DFT results

r2SCAN meta-GGA run on rhombohedral Pb2ZrTiO6 (space group R3m), N interstitial defect (remark: the guest may have taken a host atom's site) finished: shortest N–Ti bond length, q = -3 = 1.86 Å
r2SCAN on r2SCAN+rVV10 geometries run on SiO2 (amorphous, 4.1 surface OH per nm²), N atom (in a molecule with no bond to the surface; bonded to 2 C and Si; accepting an H bond from O) of intact adsorbed SiH3(NiPr2), surface coverage 0.69 nm⁻² (remark: one small patch, and a learned potential made the glass; the surface is metastable, as it has a lower form; at best metastable, as a reacted form is lower) finished: ground-state partial charge on N from Bader analysis = -1.49 e, Bader charge of N with the core hole (hole charge included) = -1.32 e, number of electrons gained by the adsorbate on core-hole formation from Bader analysis, which overestimates the charge transfer = 0.09
r2SCAN meta-GGA run on amorphous phase of In-Ga-Zn-O with 1:1:2 cation stoichiometry, O atom (bonded to 1 In and 3 Zn; 3.71 Å from the defect) at an O vacancy (charge +2; the missing O was bonded to 1 In and 3 Zn; nearest metals In at 2.1 Å, Zn at 2.3 Å, Zn at 2.5 Å, Zn at 2.8 Å and Ga at 3.4 Å) (remark: not checked against measurements; a learned potential made the glass; without the cell's charged background, about 0.2 eV higher per unit of positive charge; with the core hole its sign may differ) finished: initial-state chemical shift of the O 1s binding energy from its mean in the defect-free film = 0.14 eV, initial-state oxygen 1s core-electron binding energy minus that of the same atom without the defect = 0.12 eV
LAK on r2SCAN geometries run on amorphous phase of In-Ga-Zn-O with 1:2:1 cation stoichiometry, O atom (bonded to 1 In and 2 Zn; to 1 In, 1 Ga and 2 Zn without the defect; 2.49 Å from the defect) at an O vacancy holding two H (charge +2; as one H on metal and a hydroxyl; the missing O was bonded to 2 In, 1 Ga and 1 Zn; nearest metals Zn at 2.0 Å, Ga at 2.1 Å, In at 2.5 Å, In at 2.9 Å and Ga at 3.2 Å) (remark: such values missed their lab check; a learned potential made the glass) finished: ¹⁷O QCC (C_Q) = 4.64 MHz
r2SCAN meta-GGA run on a-InGaZnO4 model prepared by cooling at 270 K/ps, In atom (bonded to 5 O; 3.83 Å from the defect) at interstitial H (charge -1; as a hydroxyl; nearest metals Ga at 2.4 Å, In at 2.5 Å, Zn at 2.5 Å, In at 2.8 Å and In at 2.8 Å) (remark: such values missed their lab check, which had only other elements; a learned potential made the glass; metals trap two of the electrons, and in HSE06 such forms are almost never as stable as charge +1; includes a lasting rearrangement of the glass) finished: QCC C_Q for In-115 = 248 MHz, quadrupolar asymmetry = 0.36
harmonic transition-state theory on r2SCAN+rVV10//rev-vdW-DF2 run on Cl dissociation step SiCl3N(C(CH3)(NCH(CH3)2))(CH(CH3)2)(ad) → SiCl2N(C(CH3)(NCH(CH3)2))(CH(CH3)2)(ad) + Cl(ad) on the Co/Si-terminated CoSi(100) slab (remark: the same calculation in rev-vdW-DF2 missed its lab check on barriers; a lower, chelated state may have been missed; the slab's lower magnetic state isn't used) finished: log10 of the forward rate constant in s⁻¹ at 200 °C = 6.6, log10 of the forward rate constant in s⁻¹ at 300 °C = 7.7, log10 of the forward rate constant in s⁻¹ at 400 °C = 8.4
HSE06 hybrid DFT run on cubic BaPdSi (space group P213), at the r2SCAN equilibrium geometry finished: G/A (ballistic) across (001) = 0.157 ×10¹⁵ S/m², G/A (ballistic) across (110) = 0.164 ×10¹⁵ S/m², G/A (ballistic) across (111) = 0.166 ×10¹⁵ S/m²
DFT (PBEsol) run on lone iridium adatom on Ir(111) (remark: the same calculation in r2SCAN+rVV10 missed its lab check on barriers) finished: adatom migration barrier for hopping in the most favorable direction = 0.399 eV
scalar-relativistic ωB97M-V run on pair of neutral Cu and Ag atoms in vacuum, head-on approach along the lowest potential curve found, at the stated c.m. energy (remark: not checked against measurements) finished: classical turning point at 1000 eV = 0.614 Å, classical turning point at 3000 eV = 0.4436 Å
transition-state theory on r2SCAN+rVV10 run on bare W(110), tetrakis(dimethylamido)zirconium adsorbed on a full inhibitor layer of (dimethylamino)trimethylsilane (bound by SiMe3(NMe2) → SiC5H14N* + ½ H2; 2.0 per nm²), 1.48 nm² cell (remark: not checked against measurements; with estimated vibrations) finished: base-10 logarithm of the rate constant for desorption of the intact molecule in s⁻¹ at 150 °C = 12.0
scalar-relativistic ωB97M-V run on pair of neutral N and Ni atoms in vacuum, lowest-energy state found, with respect to the isolated atoms (remark: not checked against measurements) finished: V(r = 0.9 Å) = 33.43 eV, V(r = 1 Å) = 18.32 eV, V(r = 1.1 Å) = 9.143 eV, V(r = 1.2 Å) = 3.654 eV, V(r = 1.3 Å) = 0.532 eV, V(r = 1.4 Å) = -1.091 eV
r2SCAN meta-GGA run on alpha-Al2O3 (space group R-3c), Hf on Al's site next to interstitial H, charge 0 finished: average Bader charge of 3 O atoms 3.1 Å from the defect center = -1.68 e, net Bader charge of one aluminum atom located 3.7 Å from the centre of the defect = 2.51 e
r2SCAN+rVV10 run on bare C54-TiSi2(001), dicarbonyl(methylcyclopentadienyl)(nitrosyl)molybdenum adsorbed, 1.57 nm² cell (remark: not checked against measurements; the adsorbed molecule has a nearly broken bond; the slab has a lower form) finished: energy of molecular adsorption, with negative values meaning bound = -4.60 eV
HSE06 on r2SCAN geometries run on rhodium interstitial in hydrogenated silicon nitride glass (SiN:H), 20 at.% hydrogen, charge state q = -1, electron chemical potential at midgap, average over the cells' most stable sites (remark: not checked against measurements; the glass is a bond-switching model; the glass settled further in some cells) finished: formation energy with μ_Rh set to the energy of an isolated Rh atom = -3.23 eV
r2SCAN+rVV10 run on wurtzite GaN with Y on 8.33% of the cation sites, (0001) film at 0% biaxial strain, one quasi-random Ga44Y4N48 cell finished: average volume per cation = 23.56 Å3, lattice parameter ratio c/a = 1.612, mean u parameter = 0.3794, σin-plane, mean (+ tensile, − compressive) = 0.0 GPa
r2SCAN meta-GGA run on cubic RuSi (space group Pm-3m), tensile loading in the [111] direction, uniaxial stress state (remark: past the first instability in r2SCAN) finished: smallest Christoffel matrix eigenvalue ρv² over all directions at 10% tensile strain = 60.8 GPa, smallest Christoffel matrix eigenvalue ρv² over all directions at 17.5% tensile strain = 24.1 GPa
r2SCAN+rVV10 run on polar orthorhombic (Pca21) ZrO2 with Y on 12.5% of the cation sites and F on 6.25% of the anion sites, zero pressure, single Zr28Y4O60F4 SQS realization, uniform (no nucleation or domain walls) switching through the tetragonal phase (remark: the tetragonal structure is distorted) finished: average anion displacement during polarization switching, measured against the cations = 0.554 Å, path-averaged dynamical charge of the anion = -1.84 e
r2SCAN meta-GGA run on cubic Ir3Ge7 (space group Im-3m), at the r2SCAN equilibrium geometry finished: G/A (ballistic) across (001) = 0.0559 ×10¹⁵ S/m², G/A (ballistic) across (110) = 0.0545 ×10¹⁵ S/m², G/A (ballistic) across (111) = 0.0546 ×10¹⁵ S/m²
detailed balance with unit sticking on optB88-vdW//rev-vdW-DF2 run on MoOBr4 adsorbate on Mo3Si(110), Si-terminated (remark: the same calculation in rev-vdW-DF2 missed its lab check on binding energies) finished: log10 k_des (s⁻¹) at 200 °C = -21.6, log10 k_des (s⁻¹) at 300 °C = -14.7, log10 k_des (s⁻¹) at 400 °C = -9.9
HSE06 hybrid DFT run on interstitial O near the interface of amorphous Al2O3 on amorphous InGa3Zn2O8, 0.9 Å into the amorphous InGa3Zn2O8 from interface 2, bonded to 1 Al + 1 Ga + 1 O at charge +2, bonded to 1 Ga + 1 In + 1 Zn at charge -2 (remark: one site in one model; shallow levels aren't counted; includes a wider rearrangement of the stack; the defect moves or rebonds away from this site; its depth differs with its charge) finished: lowest-formation-energy charge state with the Fermi level at the valence band edge of amorphous InGa3Zn2O8 = 2 e, equilibrium charge state at EF = EC in a-InGa3Zn2O8 = -2 e
CCSD(T)//ωB97X-D3(BJ) run on gas-phase InHI2 fragmenting into InI2 and atomic hydrogen (remark: not checked against measurements) finished: 0 K bond dissociation energy = 2.70 eV
HSE06 on r2SCAN geometries run on amorphous phase of In-Ga-Zn-O with 1:3:2 cation stoichiometry, O atom (bonded to 1 In and 2 Ga at 1.85 to 2.15 Å), pristine structure from quench run 3 (remark: such values missed their lab check; a learned potential made the glass) finished: ¹⁷O QCC (C_Q) = 4.66 MHz
harmonic transition-state theory on RPBE//rev-vdW-DF2 run on elementary step Al(CH2CHCH2)* + * → Al* + CH2CHCH2* on CoAl(110) (Al/Co termination) finished: log10 of the forward rate constant in s⁻¹ at 200 °C = 3.8, log10 of the forward rate constant in s⁻¹ at 300 °C = 5.5, log10 of the forward rate constant in s⁻¹ at 400 °C = 6.8, 300 °C reverse rate constant per site at unit coverages, log10(k/s⁻¹) = 7.4
r2SCAN+rVV10//rev-vdW-DF2 run on CH3C(CH2)C(C)CH2/Ru(10-15) (remark: the same calculation in rev-vdW-DF2 missed its lab check) finished: E_form using CH4 gas and H2 gas as references = 3.95 eV